Computed values

- tetragonal IrS4Y5 in I4/mmm, No. 139: r2SCAN meta-GGA λ_dip (reflectance) 550 nm, R at the reflectance dip 24 %
- Mg9InGa2 in P4/mmm: r2SCAN meta-GGA Ga 4p orbital occupancy per atom 3.5, occupied Ga 4p band center relative to the Fermi level -2.43 eV